Crystal	Symmetry	Theory	Result
InBaKAs2	C2/m	r²SCAN+rVV10	electrons per atom (filled shells, In 5p) 1.8; electrons per atom (filled shells, As 4s) 1.7; band centre from the valence band top (filled shells, As 4s) -9.81 eV; electrons per atom (filled shells, As 4p) 4.3; band centre from the valence band top (filled shells, As 4p) -1.58 eV
Bi2Ba2KO7	I4mm	r2SCAN	electrons per atom (filled shells, K 3p) 6.0; band centre from the Fermi level (filled shells, K 3p) -13.48 eV; electrons per atom (filled shells, Ba 5p) 5.9; band centre from the Fermi level (filled shells, Ba 5p) -12.38 eV; electrons per atom (filled shells, Bi 6s) 1.2; band centre from the Fermi level (filled shells, Bi 6s) -9.64 eV
Cd3Cs2Br8	C2/m	r²SCAN+rVV10	electrons per atom (filled shells, Cs 5p) 6.0; band centre from the valence band top (filled shells, Cs 5p) -6.68 eV; electrons per atom (filled shells, Cd 4d) 10; band centre from the valence band top (filled shells, Cd 4d) -6.92 eV; electrons per atom (filled shells, Br 4p) 5.7; band centre from the valence band top (filled shells, Br 4p) -1.16 eV
VTi4Ge3	I4/mcm	r2SCAN	electrons per atom (filled shells, Ge 4p) 3.2; band centre from the Fermi level (filled shells, Ge 4p) -3.27 eV
Ga12MgSc3	P4/mmm	r2SCAN	electrons per atom (filled shells, Sc 3d) 2.1; band centre from the Fermi level (filled shells, Sc 3d) -2.32 eV; electrons per atom (filled shells, Ga 4s) 1.1; band centre from the Fermi level (filled shells, Ga 4s) -6.28 eV; electrons per atom (filled shells, Ga 4p) 2.1; band centre from the Fermi level (filled shells, Ga 4p) -3.93 eV
La2PdZn	P21/m	r2SCAN	electrons per atom (filled shells, La 5d) 2.3; band centre from the Fermi level (filled shells, La 5d) -1.65 eV; electrons per atom (filled shells, La 4f) 0.1; band centre from the Fermi level (filled shells, La 4f) -1.61 eV; electrons per atom (filled shells, Pd 4d) 9.2; band centre from the Fermi level (filled shells, Pd 4d) -3.35 eV
Fe4ScB4	P21/m	r2SCAN	electrons per atom (filled shells, Sc 3d) 1.8; band centre from the Fermi level (filled shells, Sc 3d) -2.87 eV; electrons per atom (filled shells, Fe 3d) 6.8; band centre from the Fermi level (filled shells, Fe 3d) -2.75 eV; electrons per atom (filled shells, B 2p) 2.7; band centre from the Fermi level (filled shells, B 2p) -4.57 eV
BiIn3Te6	P21/m	r²SCAN+rVV10	electrons per atom (filled shells, Te 5s) 1.8; band centre from the valence band top (filled shells, Te 5s) -11.19 eV; electrons per atom (filled shells, Te 5p) 4.3; band centre from the valence band top (filled shells, Te 5p) -2.74 eV
Au3Tm	Pmmn	r2SCAN	electrons per atom (filled shells, Tm 5d) 2.3; band centre from the Fermi level (filled shells, Tm 5d) -3.34 eV; electrons per atom (filled shells, Au 5d) 9.6; band centre from the Fermi level (filled shells, Au 5d) -4.73 eV
Pd2LaP2	I4/mmm	r2SCAN	electrons per atom (filled shells, La 5d) 2.1; band centre from the Fermi level (filled shells, La 5d) -3.31 eV; electrons per atom (filled shells, La 4f) 0.2; band centre from the Fermi level (filled shells, La 4f) -2.21 eV; electrons per atom (filled shells, Pd 4d) 9.2; band centre from the Fermi level (filled shells, Pd 4d) -3.55 eV
C17H15N3O4S	P-1	r²SCAN+rVV10	electrons per atom (filled shells, C 2p) 2.8; band centre from the valence band top (filled shells, C 2p) -4.82 eV; electrons per atom (filled shells, H 1s) 0.7; band centre from the valence band top (filled shells, H 1s) -5.46 eV; electrons per atom (filled shells, O 2p) 4.6; band centre from the valence band top (filled shells, O 2p) -3.94 eV
Ni3GeSe5	P2/m	r2SCAN	electrons per atom (filled shells, Ni 3d) 8.7; band centre from the Fermi level (filled shells, Ni 3d) -2.64 eV; electrons per atom (filled shells, Ge 4s) 1.7; band centre from the Fermi level (filled shells, Ge 4s) -8.29 eV; electrons per atom (filled shells, Ge 4p) 2.5; band centre from the Fermi level (filled shells, Ge 4p) -3.51 eV
NbTa3Se2	P4mm	r²SCAN+rVV10	electrons per atom (filled shells, Ta 5d) 4.0; band centre from the Fermi level (filled shells, Ta 5d) -2.54 eV; electrons per atom (filled shells, Nb 4d) 4.3; band centre from the Fermi level (filled shells, Nb 4d) -2.95 eV; electrons per atom (filled shells, Se 4p) 4.3; band centre from the Fermi level (filled shells, Se 4p) -5.01 eV
InScK2I6	R3	r²SCAN+rVV10	electrons per atom (filled shells, K 3p) 6.0; band centre from the valence band top (filled shells, K 3p) -13.61 eV; electrons per atom (filled shells, Sc 3d) 1.6; electrons per atom (filled shells, In 5s) 1.9; band centre from the valence band top (filled shells, In 5s) -2.70 eV; electrons per atom (filled shells, In 5p) 1.0
VCaOS2	C2/m	r2SCAN	electrons per atom (filled shells, V 3d) 3.3; band centre from the Fermi level (filled shells, V 3d) -2.70 eV; electrons per atom (filled shells, O 2p) 5.1; band centre from the Fermi level (filled shells, O 2p) -3.70 eV; electrons per atom (filled shells, S 3p) 4.8; band centre from the Fermi level (filled shells, S 3p) -2.85 eV
Sn2AuTe	R-3m	r²SCAN+rVV10	electrons per atom (filled shells, Au 5d) 9.6; band centre from the Fermi level (filled shells, Au 5d) -5.09 eV; electrons per atom (filled shells, Sn 5s) 1.7; band centre from the Fermi level (filled shells, Sn 5s) -6.84 eV; electrons per atom (filled shells, Sn 5p) 2.4; band centre from the Fermi level (filled shells, Sn 5p) -3.59 eV
BiSn4Ba	Immm	r2SCAN	electrons per atom (filled shells, Bi 6s) 1.9; band centre from the Fermi level (filled shells, Bi 6s) -10.79 eV; electrons per atom (filled shells, Bi 6p) 3.2; band centre from the Fermi level (filled shells, Bi 6p) -2.64 eV
AlPdSc	P-62m	r2SCAN	electrons per atom (filled shells, Sc 3d) 1.8; band centre from the Fermi level (filled shells, Sc 3d) -2.07 eV; electrons per atom (filled shells, Pd 4d) 9.3; band centre from the Fermi level (filled shells, Pd 4d) -3.81 eV; electrons per atom (filled shells, Al 3p) 2.4; band centre from the Fermi level (filled shells, Al 3p) -2.59 eV
CsLiUI6	P-31c	r²SCAN+U	electrons per atom (filled shells, Cs 5p) 6.0; band centre from the valence band top (filled shells, Cs 5p) -7.51 eV; electrons per atom (filled shells, U 6d) 2.3; electrons per atom (filled shells, U 5f) 2.8; band centre from the valence band top (filled shells, U 5f) -0.62 eV; electrons per atom (filled shells, I 5p) 5.4
NiSBr	Pmmn	r²SCAN+rVV10	electrons per atom (filled shells, Ni 3d) 8.5; band centre from the Fermi level (filled shells, Ni 3d) -2.78 eV; electrons per atom (filled shells, S 3p) 4.5; band centre from the Fermi level (filled shells, S 3p) -4.09 eV; electrons per atom (filled shells, Br 4p) 5.3; band centre from the Fermi level (filled shells, Br 4p) -3.37 eV
perovskite-type CdGeO3	-	r2SCAN	electrons per atom (filled shells, Cd 4d) 9.9; band centre from the valence band top (filled shells, Cd 4d) -6.34 eV; electrons per atom (filled shells, Ge 4s) 0.6; band centre from the valence band top (filled shells, Ge 4s) -8.10 eV; electrons per atom (filled shells, Ge 4p) 1.0; band centre from the valence band top (filled shells, Ge 4p) -5.19 eV
AgCa2TeO6	P1	r2SCAN	electrons per atom (filled shells, Ag 4d) 9.4; band centre from the valence band top (filled shells, Ag 4d) -2.97 eV; electrons per atom (filled shells, Te 5s) 0.7; band centre from the valence band top (filled shells, Te 5s) -9.54 eV; electrons per atom (filled shells, Te 5p) 1.2; band centre from the valence band top (filled shells, Te 5p) -5.56 eV
BaRuZn2Ga	P4/mmm	r2SCAN	electrons per atom (filled shells, Ga 4s) 1.5; band centre from the Fermi level (filled shells, Ga 4s) -5.87 eV; electrons per atom (filled shells, Ga 4p) 2.6; band centre from the Fermi level (filled shells, Ga 4p) -2.06 eV
ZrAsP	Pnma	r2SCAN	electrons per atom (filled shells, Zr 4d) 3.0; electrons per atom (filled shells, As 4s) 1.6; band centre from the Fermi level (filled shells, As 4s) -11.70 eV; electrons per atom (filled shells, As 4p) 3.3; electrons per atom (filled shells, P 3p) 3.7; band centre from the Fermi level (filled shells, P 3p) -3.29 eV
AgCu2YP2	P-3m1	r2SCAN	electrons per atom (filled shells, Y 4d) 2.2; electrons per atom (filled shells, Cu 3d) 9.7; band centre from the Fermi level (filled shells, Cu 3d) -3.63 eV; electrons per atom (filled shells, Ag 4d) 9.9; band centre from the Fermi level (filled shells, Ag 4d) -5.02 eV; electrons per atom (filled shells, P 3p) 4.2
Sr2LaNi4Ga2	C2/m	r2SCAN	electrons per atom (filled shells, La 5d) 2.2; band centre from the Fermi level (filled shells, La 5d) -2.37 eV; electrons per atom (filled shells, La 4f) 0.2; band centre from the Fermi level (filled shells, La 4f) -1.69 eV; electrons per atom (filled shells, Ni 3d) 8.9; band centre from the Fermi level (filled shells, Ni 3d) -1.73 eV
C11H21AlO6	P-1	r²SCAN+rVV10	electrons per atom (filled shells, Al 3p) 1.0; band centre from the valence band top (filled shells, Al 3p) -4.39 eV; electrons per atom (filled shells, H 1s) 0.7; band centre from the valence band top (filled shells, H 1s) -5.36 eV; electrons per atom (filled shells, C 2p) 2.8; band centre from the valence band top (filled shells, C 2p) -4.96 eV
BaZn3B2O6F2	P-3	r2SCAN	electrons per atom (filled shells, O 2p) 5.1; band centre from the valence band top (filled shells, O 2p) -3.00 eV; electrons per atom (filled shells, F 2p) 5.8; band centre from the valence band top (filled shells, F 2p) -2.80 eV
Pt4MnLa2Sb3	P-4m2	r2SCAN	electrons per atom (filled shells, Pt 5d) 9.1; band centre from the Fermi level (filled shells, Pt 5d) -3.71 eV; electrons per atom (filled shells, Sb 5s) 1.5; band centre from the Fermi level (filled shells, Sb 5s) -10.47 eV; electrons per atom (filled shells, Sb 5p) 3.5; band centre from the Fermi level (filled shells, Sb 5p) -4.16 eV
Cs3SbBr6	P42/m	r²SCAN+rVV10	electrons per atom (filled shells, Cs 5p) 6.0; band centre from the valence band top (filled shells, Cs 5p) -7.30 eV; electrons per atom (filled shells, Sb 5s) 2.0; band centre from the valence band top (filled shells, Sb 5s) -7.39 eV; electrons per atom (filled shells, Sb 5p) 2.1; electrons per atom (filled shells, Br 4p) 5.6
Sc2Ir3Ge	R-3m	r2SCAN	electrons per atom (filled shells, Ge 4p) 2.9; band centre from the Fermi level (filled shells, Ge 4p) -4.80 eV
Co21MnMoB6	F-43m	r2SCAN	electrons per atom (filled shells, Mo 4d) 5.3; band centre from the Fermi level (filled shells, Mo 4d) -3.32 eV; electrons per atom (filled shells, Mn 3d) 5.7; band centre from the Fermi level (filled shells, Mn 3d) -2.24 eV; electrons per atom (filled shells, Co 3d) 7.8; band centre from the Fermi level (filled shells, Co 3d) -2.58 eV